DFT results

1. FeCo₃ in P4/mmm: r2SCAN magnetic moment 2.1 μB per atom
2. ordered Cd₀.₅Zn₀.₅Te in P-4m2: PBE+D3(BJ) cell volume per atom 31 Å3/atom